First-principles data

| Formula | Case | Functional | Remark | Te 3d core-level shift with respect to Te_Si in the +2 charge state [eV] |
|---|---|---|---|---|
| silicon-I | Te–Sb complex (Te_Si–Sb_Si), charge +1, atom: Te with 6 Si at 2.54 to 3.20 Å and 1 Sb at 3.27 Å, part of the defect | HSE06 ΔSCF on r²SCAN geometries | such values missed their lab check, which had only other elements; one k-point can split like atoms by about 0.3 eV | -1.37 |